Formula & Space group & System & observed & Theory & ΔHf [eV atom⁻¹] \\
\hline
CuSi4P3 & Amm2 & - & - & DFT (r2SCAN) & -0.18 \\
V14Se3S33 & P1 & - & - & r2SCAN+rVV10 & -0.86 \\
TiIrO₄ & Pmmm & - & - & DFT (r2SCAN) & -2.10 \\
rubidium strontium fluoride & R3̄ & - & - & hybrid DFT (HSE06) & -3.50 \\
Sc2CrO5 & Imm2 & - & - & r2SCAN+U & -3.14 \\
Li6SrON2 & P-6m2 & - & - & DFT (r2SCAN) & -0.91 \\
CaSm2BeO5 & Pnma & - & - & hybrid DFT (HSE06) & -3.23 \\
Nb₅Re₄Ir₉Pd₂ & P4/mmm & - & - & DFT (r2SCAN) & -0.44 \\
MoNiSi & Cmcm & - & - & DFT (r2SCAN) & -0.51 \\
NaZnP & P4/nmm & - & - & LAK & -0.55 \\
HfCo₃Be₂ & P6/mmm & - & - & DFT (r2SCAN) & -0.24 \\
titanium(III) chloride & P1̄ & - & TiCl3 (α, BiI3 type, R-3): formation enthalpy -691 kJ/mol & r2SCAN+U+rVV10 & -1.90 \\
LiPdCuAu & P4/nmm & - & - & DFT (r2SCAN) & -0.30 \\
NaSiBO₄ & Pna2₁ & NM calculation & - & DFT (r2SCAN) & -2.70 \\
(S₂F₃)(As₂F₁₁) & P1 & - & - & r2SCAN+D4 & -1.96 \\
barium platinate & P6₃/mmc & - & - & hybrid DFT (HSE06) & -1.53 \\
Co₃(C₂O₄)(SeO₃)₂ & C2/m & - & - & r2SCAN+U & -1.20 \\
MgV₂B₆ & R3̄m & - & - & DFT (r2SCAN) & -0.60 \\
CuCd₂O₂Cl₂ & I4/mmm & - & - & r2SCAN+rVV10 & -1.06 \\
manganese tribromide & R3 & - & - & r2SCAN+rVV10 & -0.92 \\
Cu3Au-type NbIr₃ & - & - & - & DFT (PBE) & -0.62 \\
Gd₂CI₂ & P3̄m1 & - & - & r2SCAN+rVV10 & -1.13 \\
ScFe₂Co & R3̄m & - & - & DFT (PBE) & -0.21 \\
Be2TiO4 & R-3 & - & - & DFT (r2SCAN) & -3.04 \\